Calculated properties

Q: What does r2SCAN on HSE06 geometries give for a B–F defect pair (B_Si–F_O) in zircon-type HfSiO4 (charge +1, spin 1/2, about Cs symmetry, nucleus: Hf with 8 O at 2.10 to 2.31 Å, 4.01 Å from the atom with the most spin) (remark: the isotropic part lacks core polarization)?
A: The isotropic ¹⁷⁷Hf hyperfine coupling a is -7.40 MHz and the axial ¹⁷⁷Hf hyperfine coupling b (A∥ = a + 2b) is 1.01 MHz.

Q: What does LAK on r2SCAN geometries give for an O atom (bonded to 2 In, 1 Ga and 1 Zn; 3.35 Å from the defect) at two interstitial H from a split H2 (charge 0; as one H on metal and a hydroxyl; the metals nearest to either H are In at 1.8 Å, In at 2.6 Å, In at 2.6 Å, In at 2.6 Å and In at 2.7 Å) in amorphous oxide with a metal composition of In:Ga:Zn = 4:1:1 (remark: such values missed their lab check; a learned potential made the glass)?
A: The quadrupole coupling C_Q of ¹⁷O is 1.75 MHz.

Task: estimate the DD-r2SCAN result for a P–P defect pair (P_Si–P_Si) in beta-Si3N4 in P6_3/m (net magnetization 0 μB (q = 0), 1 μB (q = -1)) (remark: it has rearranged away from the named sites; one charge is never the lowest (negative U); such values missed their lab check).
Answer: vertical photoionization energy (electron release from charge -1) 3.82 eV and vertical emission energy if radiative (hole capture at charge -1) 3.13 eV

Q: What does rev-vdW-DF2 give for AlH(CH3)2 adsorbed on Al/Co-terminated CoAl(110) precovered with 6.6 Cl per nm² (0.91 nm² cell) (remark: this method missed its lab check on clean surfaces)?
A: The adsorption energy (negative if bound) is -1.98 eV.

Q: What does LDA give for perovskite-structured GdScO3 (single-domain Pnma film, (110) epitaxy, isotropic in-plane strain -2%, pseudocubic b ≥ a, lattice vectors held fixed, 0 K) (remark: not checked against measurements)?
A: The lowest principal static permittivity is 21.7, the middle principal static permittivity is 24.8 and the highest principal static permittivity is 25.9.

Task: estimate the RPBE on rescaled rev-vdW-DF2 geometries result for outward migration of silicon at the Al/Sc-terminated (111) surface of Al3Sc (1.1 at./nm² of Si, subsurface-to-surface migration between the most stable sites, starting depth up to 2.15 Å) (remark: not checked against measurements; metastable, as a structure with a displaced host atom lies lower; the saddle leads to a state with a displaced host atom; not the effective barrier, as the route passes a lower minimum that would trap the atom).
Answer: energy of the saddle point relative to the starting site (without zero-point energy) 0.03 eV

Q: What does PBEsol ΔSCF on r2SCAN+rVV10 geometries give for a C atom (bonded to 3 H and O) of intact adsorbed MeOH on bare, unpassivated (10-10) GaN (adsorbed at a surface density of 1.01 × 10¹⁴ per cm²) (remark: its lab check passed, but had no case like this; at best metastable, as a reacted form is lower)?
A: The core-level C 1s binding energy (from the vacuum level of the adsorbate-free surface, calibrated to one measured line) is 292.00 eV.

Task: estimate the B3LYP-D4/C-PCM with no outer waters result for aqueous [Cu(NH3)2(H2O)4]³⁺ (octahedral, triplet).
Answer: highest harmonic wavenumber 3789 cm-1

Q: What does PBEsol on HSE06 geometries give for Al on B's site next to Be on B's site in h-BN in P63/mmc (at the measured lattice, charge 0, spin 1/2, about C1 symmetry, nucleus: Be with 3 N at 1.54 to 1.59 Å, part of the defect, 1.59 Å from the atom with the most spin)?
A: The isotropic ⁹Be hyperfine coupling a is 3.91 MHz, the axial ⁹Be hyperfine coupling b (A∥ = a + 2b) is -1.31 MHz, the quadrupole coupling eQVzz/h of ⁹Be is 2.25 MHz and the net spin on the atom (in its Voronoi cell) is 0.010 electrons.

Q: What does r2SCAN on r2SCAN+rVV10 geometries give for the reaction Si-O + CH3OH → Si-OCH3 + H-O of one molecule with one Si-O bond in borophosphosilicate glass with three B and two P to 14 Si (modelled as Si28B6P4O75) (at one 1.66 Å bond picked for a low transition state, with the attacked Si bonded to 4 O, and the leaving O to 1 P and 1 Si at an angle of 123° to the bond) (remark: barely checked against measurements; the glass is a bond-switching model; other bonds change too; probably about 0.2 eV too low, to judge by coupled cluster on molecules; includes a lasting rearrangement of the glass; a higher saddle may lie on the way)?
A: The transition-state energy (relative to the free gas and the empty glass) is 0.44 eV.

Task: estimate the r2SCAN-D4/SMD//B3LYP-D4 result for the aqueous cleavage of the Ge-O bond of Ge(OH)3-OSiH3 (a cluster model of SiGe's oxide) by water (4 further explicit waters, in pure water, associative path) (remark: this method missed its lab check; the change with temperature is unreliable).
Answer: log10 of the Eyring rate per bond in s⁻¹ (80 °C, in pure water) 5.9 and log10 of the Eyring rate per bond in s⁻¹ (160 °C, in pure water) 5.2

Task: estimate the rev-vdW-DF2 on r2SCAN+rVV10 geometries result for the reaction Si-N + HBr → Si-Br + H-N of one molecule with one Si-N bond in amorphous SiBCN with 8% H (modelled as Si28B24N54C8H10) (mean over 3 typical bonds) (remark: the same calculation in r2SCAN+rVV10 missed its lab check on reaction energies; the glass is a bond-switching model; this glass's gap and easiest reactions may be those of defects; many such bonds gave no path; at some sites the attacked bond doesn't fully break).
Answer: reaction energy (from the free gas and the empty glass, negative if favourable) 3.35 eV

Task: estimate the LAK on r2SCAN geometries result for an O atom (bonded to 3 In and 1 Ga; 3.22 Å from the defect) at interstitial H (charge +1; as a hydroxyl; nearest metals Ga at 2.3 Å, In at 2.4 Å, In at 2.6 Å, Ga at 2.7 Å and In at 2.9 Å) in amorphous indium gallium oxide with an atomic In:Ga ratio of 1:2 (remark: such values missed their lab check; a learned potential made the glass; the sign means little, as η is near 1).
Answer: quadrupole coupling C_Q of ¹⁷O 1.46 MHz

Q: What does optB88-vdW on rev-vdW-DF2 geometries give for an ordered monolayer of the thiol C6HF5S (R-SH → RS* + H*, R = pentafluorophenyl, H* on a surface anion) on clean monoclinic WO3(001) (3.69 molecules/nm², 2 per cell) (remark: not checked against measurements; protons moved, so the layer isn't quite the equation's product)?
A: The reaction energy per molecule (from the uncoated surface and the gas, negative if favourable) is -1.20 eV.

Task: estimate the DD-PBE0 on HSE06 geometries result for In on Si's site next to interstitial Cr in diamond cubic Si in Fd-3m (charge +1, spin 2, about Cs symmetry, nucleus: Si with 3 Si at 2.34 to 2.36 Å, 1 In at 2.67 Å and 1 Cr at 2.71 Å, 2.71 Å from the atom with the most spin, mean of 2 alike).
Answer: net spin on the atom (in its Voronoi cell) -0.011 electrons

Task: estimate the r2SCAN+rVV10 result for the etch step (*As)2(*AsBr)GaBr → the surface without it + GaBr(g) (GaBr leaving; once the site has reacted with 1 Br2) on GaAs(110) (clean surface) (cell area 1.35 nm²) (remark: not checked against measurements; a spin crossing wasn't calculated; a structure isn't fully relaxed; it's only for a move to another site; the saddle may be that of another motion).
Answer: activation barrier 2.47 eV and reverse barrier (from the adsorbed products) 0.94 eV

Q: What does PBE0-D3(BJ)/SMD//B3LYP-D4 give for the cleavage of the Si–O bond in the cluster model Si(NH2)2(OH)–OSiH3 of silicon oxynitride by OH⁻ and N(CH3)4⁺ in water (3 extra explicit H2O, [preassociated etchant] = 1 M, associative mechanism) (remark: this method missed its lab check; the change with temperature is unreliable)?
A: The log10 of the Eyring rate per bond in s⁻¹ (80 °C, 1 mol/L of preassociated etchant) is 4.3.

Task: estimate the r2SCAN+rVV10 result for a bilayer of α-In2Se3-type Ga2Te3 (fourfold side down) sliding from AbBcA BaAcB to AbBcA CbBaC stacking (sites lettered from the bottom, anions in capitals) (remark: a layer's own planes slip at some shifts, so it may keep its form only by symmetry).
Answer: lattice constant (fixed at the lone layer's) 4.093 Å

Task: estimate the r2SCAN+rVV10 result for the etch step *NH + HCl(g) → Cl (held as an anion, near the surface but with no covalent bond to it) + *NH-H (HCl splitting its H-Cl bond) on AlN(10-10) with each topmost Al capped by one NH2 and each topmost N by one H (cell area 0.93 nm²) (remark: not checked against measurements; other bonds change too).
Answer: reaction energy (from the separated reactants to the product) -1.53 eV

Task: estimate the PBEsol ΔSCF on HSE06 geometries result for an O atom (bonded to 1 Si at 1.64 Å and 2 Hf at 2.14 to 2.20 Å; 2.4 Å from the defect's centre; 0.6 Å into the amorphous SiO2 from the SiO2/HfO2 interface nearest the channel's upper face) at an O vacancy (charge 0; 1.5 Å into the amorphous HfO2 from the SiO2/HfO2 interface nearest the channel's upper face) in a stack of HfO2/SiO2 on Si(110) (remark: atoms' shifts narrowly missed their lab check; one small model of the interface).
Answer: core-level O 1s binding-energy shift (relative to the mean line inside the amorphous SiO2 on the channel's upper face without the defect) -0.20 eV, initial-state part of the O 1s shift (relative to the mean line inside the amorphous SiO2 on the channel's upper face without the defect) 0.50 eV and final-state (screening) part of the O 1s shift (relative to the mean line inside the amorphous SiO2 on the channel's upper face without the defect) -0.70 eV

Task: estimate the PBEsol ΔSCF on r2SCAN+rVV10 geometries result for a C atom (in C5H8O2; bonded to H and 2 C) of reacted acetylacetone (enol) (turned into C6H11O2 (with CH3 from the slab, on Si)) on amorphous SiO2 bearing 2.1 trimethylsiloxy (OSiMe3) groups and 2.1 OH per nm² (adsorbed at a surface density of 0.69 × 10¹⁴ per cm²) (remark: not checked against measurements; one small patch, and a learned potential made the glass; the surface is metastable, as it has a lower form; other products may be lower).
Answer: core-level C 1s binding-energy shift (relative to C bonded to H and 2 C in gaseous Hacac) -1.45 eV

Q: What does LAK on r2SCAN geometries give for an In atom (neighbours O at 2.03, 2.11, 2.14, 2.20 and 2.22 Å; nearest metal In at 3.19 Å; 4.32 Å from the defect) at an O vacancy with one H 3.0 Å away (charge 0; as H on metal; the missing O was bonded to 1 In, 1 Ga and 1 Zn; the metals nearest to the vacant site are Zn at 1.7 Å, In at 2.1 Å, Ga at 2.5 Å, Zn at 3.2 Å and Zn at 3.5 Å) in a-InGaZnO4 model prepared by cooling at 270 K/ps (remark: a learned potential made the glass; this form is never the stable one in HSE06)?
A: The net s spin on the atom (in its PAW sphere) is 0.002 electrons, the net p spin on the atom (in its PAW sphere) is 0.001 electrons and the net d spin on the atom (in its PAW sphere) is 0.001 electrons.

Q: What does r2SCAN with HSE06 band edges give for a H atom occupying a P lattice site in cubic GaAl3P4 in P-43m (alloy with an ordered atomic arrangement)?
A: The zero phonon line (hole capture at charge +1) is 1.16 eV, the relaxation energy (hole capture at charge +1) is 0.64 eV, the mean phonon energy (hole capture at charge +1) is 38 meV, the lower bound on the Huang Rhys factor (hole capture at charge +1) is 16.9, the classical barrier to nonradiative capture (hole capture at charge +1) is 0.10 eV and the emission width at 300 K (hole capture at charge +1) is 0.46 eV.

Task: estimate the HSE06 at r2SCAN's lattice result for a Ti–N defect pair (Ti_Si–N_i) in 4H-SiC (4H, q = 0, Cs symmetry).
Answer: bond length N-C (at the defect) 1.337 Å

Task: estimate the r2SCAN result for an O atom (bonded to 3 In and 1 Ga at 2.05 to 2.25 Å) in amorphous indium gallium oxide with an atomic In:Ga ratio of 2:1 (undefected host, quenched structure no. 8) (remark: such values missed their lab check; a learned potential made the glass).
Answer: quadrupole coupling C_Q of ¹⁷O -3.22 MHz and field-gradient asymmetry η 0.56

Task: estimate the RPBE//r2SCAN+rVV10 result for the etch step H(g) → H (on the site's own Ge), with the surface's Ge-Ge parted (the first reaction of H• near the Ge-Ge back bond of (*Ge)(*GeF)GeF2; once the site has reacted with 1 F2) on Ge(110) with one F on each top Ge atom (1.36 nm² supercell) (remark: not checked against measurements).
Answer: reaction energy (from the separated reactants to the product) -1.19 eV

Task: estimate the PBEsol ΔSCF on r2SCAN+rVV10 geometries result for a C atom (in a molecule with no bond to the surface; bonded to 2 H, N and C; one of 4 alike) of intact adsorbed Hf(NEtMe)4 on hydroxylated α-Al2O3(0001) surface with 15.3 bridging OH groups per nm² (adsorbed at a surface density of 0.73 × 10¹⁴ per cm²) (remark: not checked against measurements).
Answer: core-level C 1s binding-energy shift (relative to C bonded to 2 H, N and C in gaseous Hf(NEtMe)4) -0.76 eV

Task: estimate the CCSD(T)//ωB97X-D3(BJ) result for the gas-phase dissociative ionization e⁻ + Pt(CO)3(NH3) → Pt(CO)3⁺ + NH3 + 2 e⁻ (remark: not checked against measurements).
Answer: thermochemical threshold energy at 0 K 8.66 eV

Task: estimate the RPBE//rev-vdW-DF2 result for CH3CH2CHC adsorbed on Ir(100) (remark: the same calculation in rev-vdW-DF2 missed its lab check).
Answer: formation energy (against CH4(g) and H2(g)) 3.59 eV

Q: What does harmonic transition-state theory on rev-vdW-DF2 give for the reaction RuH* + H* → Ru* + H2* on Al/Ru-terminated RuAl(110) (remark: this method missed its lab check on barriers; the path's real top is probably higher; only an estimate, as no saddle converged)?
A: The log10 of the forward rate constant in s⁻¹ (200 °C, per site at unit coverages) is 2.2, the log10 of the forward rate constant in s⁻¹ (300 °C, per site at unit coverages) is 4.1, the log10 of the forward rate constant in s⁻¹ (400 °C, per site at unit coverages) is 5.4 and the log10 of the backward rate constant in s⁻¹ (300 °C, per site at unit coverages) is 5.2.

Task: estimate the rev-vdW-DF2 result for the band of the antisymmetric Zn-F stretch of F bonded to three Zn (mixed with the skeletal bend at Zn bonded to four F and O; skeletal bend at Zn bonded to two F and two O; 10 modes per cell) on fluorinated wurtzite ZnO(10-10), with 11.9 F per nm² (1.3 nm² surface cell).
Answer: mean length of the stretching bonds 2.031 Å

Q: What does PW6B95-D3(BJ)//ωB97X-D3(BJ) give for the product complex of the gas-phase protolysis Rh(EtCp)(CO)2 + CH3OH → Rh(CH3O)(CO)2 + EtCpH (singlet; EtCpH: 1-ethylcyclopentadiene) (remark: not checked against measurements)?
A: The enthalpy at 298 K relative to the separated reactants is 77.1 kJ/mol.